S8 Sn3 Ti1 [No. 6] was studied in LDA (remark: doubtful), where its near-Fermi-level density of states (DOS, window half-width ≈ 0.4 eV) equals 0.149 states/eV per atom.
Within PBEsol, Hf1 Mo2 Nb1 [No. 10] (remark: doubtful) is found to have a mean magnitude of the group velocity on the Fermi surface of 4.371 10⁵ m/s.